P-4m2 phase of InAlP2 with tin substituted for 3.12% of its indium atoms (3.4×10²⁰ dopants per cm³), atomically ordered alloy, neutral dopants on a regular lattice, r2SCAN cell of the dopant-free crystal, SOC off | LAK on r2SCAN geometries (remark: not checked against measurements; its carriers are neither clearly free nor bound) | total magnetic moment per dopant 0.67 μB | Sn local moment 0.11 μB | magnetic moment on the ligands of Sn 0.18 μB
interstitial O atom close to the interface of a-Al2O3 with bixbyite-type In2O3(001), 0.0 Å into the amorphous Al2O3 from interface 2, bonded to 1 Al + 1 In + 1 O at charge +2, bonded to 4 In at charge -2 | HSE06 (remark: one site in one model; shallow levels aren't counted) | energetically favoured defect charge with the Fermi level at the VB edge of bixbyite-type In2O3 2 e | equilibrium charge state (EF at the CBM of bixbyite-type In2O3) 0.00 e
P atom dissolved interstitially in amorphous Ru70Ta30, largest-void insertion with ionic relaxation, mean of the per-site values | r²SCAN (remark: a learned potential made the glass) | QB(P), relaxed site -0.53 e | volume of the Bader basin of P at its resting site 12.6 Å3 | m_P at the local minimum 0 μB | d_min(P–X) at rest, X = any neighbouring atom 2.27 Å
amorphous In-Ga-Zn-O (In:Ga:Zn = 2:1:2), interstitial H (charge +1) | r²SCAN (remark: not checked against measurements; a learned potential made the glass; with the core hole its sign may differ; some sites aren't minima in HSE06; some sites include a lasting rearrangement of the glass) | 1σ spread over 28 sites of the initial-state O 1s core-level shift, site-averaged over non-hydroxyl O atoms within 4 Å of the defect, relative to those atoms without the defect 0.09 eV
zinc-blende ZnS (F-43m), interstitial W | G0W0@r2SCAN + r2SCAN relaxation energies (remark: a lower state may be missing; spin-orbit coupling matters here, and is left out; less sure for a partly filled d or f shell; the host's gap may be too narrow; not converged with the cell's size; not checked against measurements) | donor level (1+/0) above Ev 2.98 eV
gaseous RuCpH, name: (cyclopentadienyl)hydridoruthenium | binary-encounter-Bethe (BEB) theory on G0W0 levels//ωB97X-D3(BJ) (remark: not checked against measurements) | total electron-impact ionization cross section at 8 eV 0.147 Å² | total electron-impact ionization cross section at 10 eV 1.26 Å² | total electron-impact ionization cross section at 12 eV 2.83 Å² | total electron-impact ionization cross section at 15 eV 5.32 Å² | total electron-impact ionization cross section at 20 eV 9.45 Å² | total electron-impact ionization cross section at 30 eV 15.0 Å²
bare Ru(0001), band of the skeletal bend at C bonded to O and Ru (mixed with the skeletal bend at Ru bonded to C and 9 Ru; 2 modes per cell) at the reacting site after the step CoCp(CO)2 → Co(C5H5)(CO)* + CO*, 1.0 nm² cell | r2SCAN+rVV10 (remark: not checked against measurements; the product may have lower forms) | infrared band strength per cell for out-of-plane polarisation 0.0 km/mol
fluorinated monoclinic HfO2(-111) surface with 18.3 F atoms per nm², one impact of a neutral 75 eV Ar atom, perpendicular incidence, path 1.14 Å from F lying 1.0 Å above the top and 1.30 Å from Hf lying 0.5 Å below the top, slab temperature 0 K | r2SCAN molecular dynamics (remark: not checked against measurements; one trajectory, not a mean) | kinetic energy of the HfF4 ejected from the front 2.62 eV | exit angle of the HfF4 ejected from the front (from the normal) 37 degrees | rotational and vibrational kinetic energy of the HfF4 ejected from the front (as it comes clear) 1.16 eV
indium zinc oxide (amorphous, 1 In per 2 Zn), O atom (neighbours Zn at 2.03 Å (which has 4 O), In at 2.09 Å (4 O), In at 2.11 Å (5 O); 2.53 Å from the defect) at an O vacancy holding one H (charge +1; as H on metal; the missing O was bonded to 2 In and 1 Zn; nearest metals Zn at 1.8 Å, In at 2.0 Å, In at 2.3 Å, In at 3.2 Å and Zn at 3.5 Å) | r²SCAN (remark: not checked against measurements; a learned potential made the glass; without the cell's charged background, about 0.2 eV higher per unit of positive charge; with the core hole its sign may differ) | initial-state O 1s core-level binding energy shift relative to the O average in the defect-free film 0.43 eV | ΔEB(O 1s, initial state) with respect to the same site in the defect-free cell 0.58 eV
a regular O atom near the interface of HfO2 on Si(001), 1.2 Å into the amorphous HfO2 from interface 2, the lower (001) face of Si against HfO2, total charge +1, reaction: H in a bond of the channel → H on the interface's O | r2SCAN + transition-state theory with a kT/h prefactor (remark: one path at one site in one model; the reactants have a lower arrangement; not checked against measurements) | log10 of the ZPE-corrected forward rate constant in s⁻¹ at 125 °C 0.2 | log10 of the ZPE-corrected forward rate constant in s⁻¹ at 400 °C 5.6
Si2CN4 (silicon carbodiimide nitride) (Aea2, no. 41), chromium in an interstitial position (Cr_i) | r2SCAN with HSE06 band edges (remark: a lower state may be missing) | ZPL (h⁺ capture at q = 0) 2.98 eV | Franck–Condon relaxation energy on hole trapping by the 0 charge state 1.54 eV | avg. phonon energy (h⁺ capture at q = 0) 78 meV | lower-bound estimate of the Huang–Rhys parameter S for hole trapping in charge state 0 19.7 | classical barrier for nonradiative hole capture in charge state 0 0.34 eV | emission linewidth at room temperature for hole capture by the 0 charge state 0.86 eV
non-crystalline InGaZnO4, O atom (bonded to 2 In, 1 Ga and 1 Zn; 3.44 Å from the defect) at an O vacancy with one H 3.4 Å away (charge -1; as H on metal; the missing O was bonded to 3 In and 1 Ga; the metals nearest to the vacant site are Ga at 1.5 Å, Zn at 1.9 Å, Ga at 2.2 Å, Zn at 3.2 Å and Ga at 3.3 Å) | r²SCAN (remark: not checked against measurements; a learned potential made the glass; metals trap two of the electrons, and in HSE06 such forms are almost never as stable as charge +1; without the cell's charged background, about 0.2 eV higher per unit of positive charge; with the core hole its sign may differ) | initial-state O 1s core-level binding energy shift relative to the O average in the defect-free film 0.71 eV | ΔEB(O 1s, initial state) with respect to the same site in the defect-free cell 0.03 eV
CoAl (cobalt monoaluminide) (Pm-3m, no. 221), shear plane (110), shear direction [001], constant isotropic confining pressure 4 GPa, all other stresses relaxed, stress and strain zeroed after pressurization | r²SCAN (remark: run without spin, though a magnetic state lies lower at the highest stress) | d(Co–Al) of the most stretched bond at shear strain γ = 17.5% 2.688 Å | d(Co–Al) of the most stretched bond at shear strain γ = 21% 2.750 Å | d(Co–Al) of the most stretched bond at shear strain γ = 24.5% 2.812 Å | d(Co–Al) of the most stretched bond at shear strain γ = 28% 2.876 Å | d(Co–Al) of the most stretched bond at shear strain γ = 31.5% 2.940 Å | d(Co–Al) of the most stretched bond at shear strain γ = 35% 3.003 Å
amorphous In-Ga-Zn-O (In:Ga:Zn = 2:3:1), O atom (bonded to 1 In and 2 Ga; 2.96 Å from the defect) at an O vacancy holding two H (charge 0; as two H on metals; the missing O was bonded to 2 In and 2 Ga; nearest metals Ga at 2.2 Å, In at 2.3 Å, In at 2.4 Å, Ga at 2.5 Å and In at 3.4 Å) | HSE06 on r2SCAN geometries (remark: such values missed their lab check; a learned potential made the glass) | C_Q (e²qQ/h) of ¹⁷O 6.10 MHz
Si2H6 adsorbed on Ru/Si-terminated CsCl-type RuSi(110) precovered with 14.4 Si per nm², cell cross-section 0.97 nm^2 | RPBE//rev-vdW-DF2 (remark: the same calculation in rev-vdW-DF2 missed its lab check on clean surfaces) | binding energy to the surface (negative if bound) 0.20 eV
capacitor at V = 0 (film: wurtzite ZnO (0001), both electrodes: ZrN (111) with N termination), thickness: 8 cation planes, electrodes: ZrN (B1) strained to the film, model: abrupt single-domain, plane numbering: along P | r2SCAN+rVV10 (remark: not checked against measurements) | out-of-plane polar cation–anion displacement δz in cation plane 7 0.59 Å | out-of-plane polar cation–anion displacement δz in cation plane 8 0.62 Å
fluorinated hexagonal (wurtzite) ZnO(10-10) with a surface F density of 11.9 nm⁻², surface Zn atom (bonded to 2 O and F, and to F of the adsorbate; 2.7 Å below the adsorbate-free surface's top heavy atom) beside reacted F2 (split into 2 × F (on Zn)), adsorbate coverage of 0.75 per nm² | r2SCAN on r2SCAN+rVV10 geometries (remark: the surface is metastable, as it has a lower form; other products may be lower) | Bader charge on Zn in the ground state 1.37 e | Bader charge of Zn with the core hole (hole charge included) 1.96 e
the reaction Rh(CH3)(PF3)2* → Rh(PF3)2* + CH3* on Rh(100) | optB88-vdW//rev-vdW-DF2 (remark: this method puts whole depositions too far uphill; a bond is so stretched that an adsorbate may be little more than its pieces; a ligand is bound by another atom than usual) | energy of reaction with all species adsorbed separately -0.03 eV
Co in place of Si at the CSL interface of tetragonal MoSi2(110) with β-Si3N4(0001), substitutional at the most loosely packed Si site, 0.53 nm² per solute, 3:1 supercell matching, rotation 29.9°, in-plane strain in Si3N4 of 3.1% and 2.8% | r²SCAN (remark: not checked against measurements; an idealized interface, with no sites tried inside the Si3N4) | impurity segregation energy with respect to a substitutional lattice site in bulk MoSi2 (negative if bound) -0.52 eV
the gas-phase ion-pair formation e⁻ + Pt(CO)3(SMe2) → Pt(CO)2(SMe2)⁻ + CO⁺ + e⁻ | ωB97M-V//ωB97X-D3(BJ) (remark: not checked against measurements) | 0 K thermochemical threshold energy 14.53 eV
gaseous AlC9H23N2O in the saturated vapor over solid Al2(C7H17N2O)2(Me)4 (C7H17N2O has SMILES CN(C)CC([O-])CN(C)C), molecular crystal, space group P-1, 1 formula unit per primitive cell, hypothetical packing copied from the In analogue, an ordered model of a disordered crystal | r2SCAN-D4//rev-vdW-DF2 (remark: the same calculation in rev-vdW-DF2 missed its lab check on differences between like compounds; melting and decomposition are ignored; this method overstates metal-organics' vapor pressures, on average over tenfold) | mol. frac. at temp. where VP is 1 Torr 0.0023
α-Al2O3 (R-3c), Ge on Al's site next to La on Al's site, charge +2, spin 1/2, about C1 symmetry, nucleus: Al with 6 O at 1.78 to 2.03 Å, 1.99 Å from the atom with the most spin | HSE06 | quadrupole coupling constant CQ(²⁷Al) -5.60 MHz | EFG asymmetry parameter η 0.70 | net unpaired spin inside the atomic Voronoi polyhedron -0.007 electrons | PAW-sphere s spin population of the atom -0.002 electrons | local p-channel spin population (PAW-sphere projection) -0.003 electrons | d-orbital spin population in the atom's PAW sphere -0.002 electrons
pristine AlN(10-10), C atom (in C5H2F5O2; bonded to O and 2 C, and to N of the surface) of reacted hexafluoroacetylacetone (enol) (split into C5H2F5O2 (on Al and N) and F (on Al)), adsorbate coverage of 1.08 per nm² | r2SCAN on r2SCAN+rVV10 geometries (remark: other products may be lower) | Bader charge on C in the ground state 0.93 e | Bader charge of C with the core hole (hole charge included) -0.11 e | Bader electrons gained by the adsorbate upon core-hole creation (overestimates the charge transfer) 0.72
hydroxylated bixbyite Y2O3(111) surface with 3.1 bridging OH groups per nm², Cl atom (bonded to 3 Y of the surface) of reacted SiMe3Cl (split into C3H9Si (on O) and Cl (on Y)), adsorbate coverage of 0.52 per nm² | PBEsol ΔSCF on r2SCAN+rVV10 geometries (remark: its lab check passed, but had no case like this; other products may be lower) | Cl 2p3/2 binding energy (referenced to the vacuum level of the adsorbate-free surface, calibrated to one measured line) 202.33 eV